Q: What does HSE06 give for the V_C-H complex near the interface of SiO₂ on polar 4H-SiC faces (distance from interface 1 3.8 Å, within 4H-SiC, (0001) Si-face in contact with SiO₂) (remark: one site in one model)?
A: The net spin moment (charge state +1) is 0.00 μB, the length of the H atom's shortest bond, to Si (charge state +1) is 1.457 Å and the intrinsic atomic orbital (IAO) charge of the H atom (charge state +1) is -0.17 e.